Simulation summary

According to PBEsol on HSE06 geometries, a defect pair of a Ca-for-Hf substitution and a N-for-O substitution in monoclinic hafnia (#14) (charge -2, spin 1/2, on the O site with 4 Hf at a mean 2.20 Å, about C1 symmetry, nucleus: Hf with 6 O at 2.08 to 2.24 Å and 1 N at 2.19 Å, 2.19 Å from the atom with the most spin) (remark: the isotropic part lacks core polarization) has an A_iso(¹⁷⁷Hf) of -17.8 MHz and a ¹⁷⁷Hf anisotropic hyperfine parameter b (A∥ = a + 2b) of -0.73 MHz.